DFT results

[ωB97M-V//r2SCAN+rVV10] fluorinated α-phase Al2O3(0001) with 10.2 F per square nanometre, reaction Al* + 3 F* + NH3(g) → Al vacancy + AlF3(NH3)(g) at a top Al atom (originally bonded to 3 F and 3 O), rebuilt surface structure, A_cell = 1.37 nm² (remark: not checked against measurements; the starting site has a lower form; the surface has many rebuilt forms, and lower ones may exist): overall reaction energy per atom removed = 2.78 eV
[HSE06 on r2SCAN+rVV10 geometries] GaN with 8.33% cation-site B doping in the layered-hexagonal (h-BN-type) phase, layers held planar, σ = 0, single SQS configuration, Ga44B4N48 (remark: not checked against measurements): energy relative to the wurtzite phase = 431.9 meV per formula unit
[r2SCAN] PtAl (space group P213), free-standing 2.19 nm thick (100) film, 18 atomic layers, both faces Al/Pt-terminated and cut 0.92 Å above the next Al/Pt layer, 300 K, current along the more conductive in-plane <100> axis (remark: not checked against measurements): ballistic conductance per width (Fermi level shifted by -0.2 eV) = 6.90 G₀/nm, ballistic conductance per width (Fermi level shifted by -0.1 eV) = 6.11 G₀/nm, ballistic conductance per width (Fermi level shifted by +0.1 eV) = 5.20 G₀/nm, ballistic conductance per width (Fermi level shifted by +0.2 eV) = 5.93 G₀/nm
[CCSD(T)//ωB97X-D3(BJ)] gaseous SiHEt3, name: triethylsilane (remark: not checked against measurements): vertical ionization energy = 10.03 eV, adiabatic ionization energy = 9.04 eV
[r2SCAN] amorphous indium zinc oxide (In:Zn = 2:1) with self-trapped holes forming a peroxide defect of charge +2, charge +2, as a peroxide ion, with O bonded to Zn at 1.99 Å, Zn at 2.07 Å, and O bonded to In at 2.12 Å, In at 2.21 Å (remark: a learned potential made the glass; the holes would rather be in the valence band): O-O bond length = 1.490 Å, highest harmonic wavenumber of the defect's atoms, with the host held = 846 cm-1, mean Bader charge of that O = -0.70 e
[LAK on r2SCAN geometries] a-InGaZnO4, O atom (bonded to 2 In, 1 Ga and 1 Zn; 2.49 Å from the defect) at interstitial H (charge +1; as a hydroxyl; nearest metals Ga at 2.5 Å, In at 2.6 Å, In at 2.8 Å, Zn at 2.8 Å and Ga at 2.8 Å) (remark: such values missed their lab check; a learned potential made the glass; the sign means little, as η is near 1): quadrupole coupling C_Q of ¹⁷O = 2.71 MHz
[LDA] 4L-MoS2 with stacking order AbA-BaB-AcA-CaC, anion positions in capital letters, lowest atomic plane first (remark: not checked against measurements): lattice constant (fixed at the lone layer's) = 3.120 Å, electrostatic potential step (vacuum above minus below) = -82.9 mV, out-of-plane 2D polarization (positive upward) = -0.734 pC/m
[r2SCAN+rVV10//rev-vdW-DF2] breakdown of MoO2(CH3)Br already adsorbed on molybdenum (111) into MoO2Br* and CH3* (remark: this method puts whole depositions too far uphill): reaction energy (each species adsorbed separately) = -0.37 eV
[PBEsol on r2SCAN+rVV10 geometries] free-standing (110) slab of tetragonal (P42/nmc) HfO2 with 6 cation layers, indexed with a = 3.6 Å, b = 3.6 Å, c = 5.2 Å, coverage of 1 H2O per 26 Å² on each surface (remark: the same calculation in r2SCAN+rVV10 missed its lab check; it may have no barrier to the lower form; the bare film was held to its symmetry; only metastable): energy change from the bare film (per H2O taken up, negative if favorable) = -1.955 eV
[LDA] La-substituted wurtzite AlN (8.33% cation-site substitution), (0001) film, equibiaxial strain +1%, one SQS realization, cell contents Al44La4N48 (remark: not checked against measurements): lattice constant a = 3.193 Å, lattice constant c = 5.002 Å
[transition-state theory on rev-vdW-DF2//r2SCAN+rVV10] amorphous Si2N2O (1.7 NH2/nm², 3.4 OH/nm², 3.4 NH/nm²), Ge2H6 adsorbed, supercell area of 1.18 nm² (remark: not checked against measurements; one patch of a glass that a learned potential made; the slab has a lower form): log10 of the rate constant of molecular desorption in s⁻¹ (150 °C) = 12.4
[PBE0-D3(BJ)//ωB97X-D3(BJ)] gaseous ZnMe2(OMe2), name: (dimethyl ether)dimethylzinc (remark: not checked against measurements): vertical ionization energy = 8.59 eV, adiabatic ionization energy = 7.77 eV
[ωB97M-V//ωB97X-D3(BJ)] the gas-phase dissociative ionization e⁻ + SbH2(NH2) → SbH2⁺ + NH2 + 2 e⁻ (remark: not checked against measurements): thermochemical threshold energy at 0 K = 11.17 eV
[binary-encounter-Bethe (BEB) theory on Hartree-Fock orbitals with an ωB97M-V threshold] gaseous VMe3, name: trimethylvanadium (remark: not checked against measurements; Hartree-Fock's electronic state may differ from DFT's): electron-impact ionization rate coefficient (Maxwellian electrons, kT = 2 eV) = 5.6e-16 m³/s, electron-impact ionization rate coefficient (Maxwellian electrons, kT = 3 eV) = 3.7e-15 m³/s, electron-impact ionization rate coefficient (Maxwellian electrons, kT = 5 eV) = 2.1e-14 m³/s, electron-impact ionization rate coefficient (Maxwellian electrons, kT = 10 eV) = 1e-13 m³/s
[rev-vdW-DF2] SiClF3 on Si-terminated CoSi2(111): zero-point energy change on adsorption = 0.02 eV, net Bader charge on the adsorbate = -0.05 e, work function change on adsorption (one adsorbate per 1.12 nm²) = 0.01 eV, highest harmonic wavenumber of the adsorbate = 961 cm-1
[PBE0-D3(BJ)/SMD//B3LYP-D4] HF2⁻-induced Si–Si cleavage of Si(SiH3)2(OH)-SiH3 in water (cluster model for Si), 3 additional explicit waters, etchant concentration 1 mol/L, associative mechanism, alternative to the lowest-energy path located (remark: this method missed its lab check): Gibbs energy barrier at 25 °C (largest rise from the reactants or any minimum reached first) = 85.4 kJ/mol
[PBE0-D3(BJ)] gaseous GaF3(py), py: pyridine: dipole moment = 9.03 D, HOMO energy = -9.13 eV, theoretical HOMO-LUMO gap = 6.56 eV, zero-point energy = 257.4 kJ/mol, standard entropy at 298 K = 423 J/(mol K), harmonic wavenumber of the strongest infrared band = 687 cm-1
[PBEsol] orthorhombic HfSi (space group Pnma, no. 62), random substitution of silicon by hafnium, c = 6.2/100 per lattice site, or 12% relative to Si sites only: shortest distance from Si to the nearest Si = 2.36 Å, shortest distance from Si to the nearest Hf = 2.50 Å, shortest distance from Hf to the nearest Hf = 2.62 Å
[RPBE//rev-vdW-DF2] reaction Rh(EtCp)(chd)* + O* → Rh(cyclo[CH2CHCHCHCHCH])(EtCp)* + OH* on Rh(211), chd: 1,3-cyclohexadiene (remark: the barrier may be too low, as DFT didn't follow the whole path; a much lower path may exist): activation barrier from the separately adsorbed reactants = 1.43 eV
[harmonic transition-state theory on optB88-vdW//rev-vdW-DF2] surface reaction Al(CH3)* + H* = Al* + CH4* on the Al/Ni-terminated (110) facet of NiAl (remark: the same calculation in rev-vdW-DF2 missed its lab check on barriers): log10 of the forward rate constant in s⁻¹ (200 °C, per site at unit coverages) = -7.2, log10 of the forward rate constant in s⁻¹ (300 °C, per site at unit coverages) = -3.7, log10 of the forward rate constant in s⁻¹ (400 °C, per site at unit coverages) = -1.3, log10 of the backward rate constant in s⁻¹ (300 °C, per site at unit coverages) = 0.7
[r2SCAN] cubic Cu (space group Fm-3m, no. 225), (V_Cu–Si_Cu) defect complex, most stable configuration on the diffusion path (remark: a rival form or path lies close; the same calculation in PBEsol missed its lab check): relaxation volume = -3.7 Å³
[r2SCAN+rVV10] Ru(0001) with one hcp-bound O atom per four top-layer Ru atoms (2×2 periodicity), C atom (bonded to 3 H and C; 2.4 Å above the adsorbate-free surface's top heavy atom) of intact adsorbed C2H6, adsorbed at a surface density of 0.99 × 10¹⁴ per cm²: bond length C-H = 1.09 Å, bond length C-C = 1.52 Å
[r2SCAN+rVV10] methyl-functionalized amorphous SiO2 (model of SiOCH) with 2.8 Si-CH3/nm² and 1.4 OH/nm², reaction O-[C3H9Si]* + Ru(acac)2(CO)2 → O-Ru(acac)(CO)2* + [C3H9Si]acac (Ru(acac)2(CO)2 = bis(acetylacetonato)dicarbonylruthenium) at a full inhibitor layer of (dimethylamino)trimethylsilane (bound by SiMe3(NMe2) + H* → SiC3H9* + C2H7N; 0.7 per nm²), supercell area of 1.45 nm² (remark: one patch of a glass that a learned potential made; the slab may have a lower form): Bader charge of the reacting Si atom at the transition state = 2.98 e, Bader charge of the reacting Ru atom at the transition state = 1.42 e
[r2SCAN + Boltzmann transport] yttrium-terminated CrB-type YSi(010) with an atomically flat, uncontaminated surface, as-cut d12 = 0.68 Å, second layer (Si), 1x1 surface unit cell (remark: this method missed its lab check on pure metals): diffuseness 1 - p of electron scattering (share of drift momentum lost, 0 if specular) = 0.067, added resistivity times thickness per surface of a thick film (averaged over current directions) = 3.68 μΩ cm nm, added resistivity times thickness per surface of a thick film (current along [001]) = 1.46 μΩ cm nm, added resistivity times thickness per surface of a thick film (current along [100]) = 5.92 μΩ cm nm, diffuseness 1 - p of electron scattering (share of drift momentum lost, 0 if specular) (before relaxation) = 0.064, added resistivity times thickness per surface of a thick film (if it were fully diffuse) = 54.70 μΩ cm nm
[ωB97M-V/SMD//B3LYP-D4] wet-etch step in which HF in water breaks the Ge-H bond of GeF3-H, 1 M etchant, 3 more waters treated explicitly, associative channel (remark: this method missed its lab check; no saddle was found, so a constrained structure stands in for it): Gibbs energy of the first transition state relative to the separated reactants (Ge-O forms, 25 °C) = 33.4 kJ/mol
[ωB97X-D3(BJ)] gaseous AlHFCl, name: chlorofluorohydridoaluminium: zero-point energy = 0.298 eV
[harmonic transition-state theory on RPBE//rev-vdW-DF2] reaction Ir(C2H4)2(Cp)* → Ir(cyclo[CCHCHCHCH])(C2H4)2* + H* on Ir(211) precovered with 5.5 H per nm², A = 1.82 nm² (remark: may be too fast, as any rise to the separated fragments isn't counted): log10 of the reaction probability per collision from the gas (300 °C, if the layer doesn't block it) = -18.5
[DD-PBE0] single Cl-for-O substitution in an amorphous oxide with cation composition In:Ga:Zn = 1:3:6, oxygen position formerly bound to gallium (1.82 Å) and zinc (1.87, 1.94 Å), electron chemical potential at the CBM, atomic references ½Cl2 and ½O2 (remark: a learned potential made the glass; not checked against measurements; one site in one model; the ion has left its site, so it's more like an interstitial near a neutral vacancy): formation energy (charge -1) = 1.90 eV
[HSE06 on r2SCAN geometries] amorphous In-Zn oxide (In:Zn = 1:1), O atom (bonded to 3 In and 1 Zn; 2.77 Å from the defect) at interstitial H (charge -1; as H on metal; nearest metals In at 1.8 Å, In at 2.0 Å, In at 2.9 Å, In at 2.9 Å and In at 3.0 Å) (remark: such values missed their lab check; a learned potential made the glass; usually not the lowest form at this charge; the sign means little, as η is near 1): quadrupole coupling C_Q of ¹⁷O = 3.11 MHz
[HSE06] hexagonal GeO2, V_Ge, charge -3, spin 1/2, about C1 symmetry, nucleus: O with 2 Ge at 1.74 to 1.91 Å, part of the defect, 3.72 Å from the atom with the most spin (remark: this charge is never the stable one): principal ¹⁷O hyperfine value (smallest in size) = 0.22 MHz, principal ¹⁷O hyperfine value (middle in size) = 0.23 MHz, principal ¹⁷O hyperfine value (largest in size) = -0.46 MHz, core-polarization part of the isotropic ¹⁷O hyperfine coupling = 0.03 MHz
[PBEsol] perovskite (SrTiO3)_4 containing 1 Sr-site La and 1 Ti-site Al, lowest-energy config. found, (001) film, ε_biaxial = +1%, SG P1 (remark: not checked against measurements; for one orientation of the dopants): theoretical band gap = 2.02 eV
[B3LYP-D4/C-PCM] Al(OH)2(H2O)-OAl(OH)2(H2O) dissolved in water, before any attack on the bond shown by the dash, its lowest tautomer has a proton moved: Al-O distance (bond to the leaving group) = 1.843 Å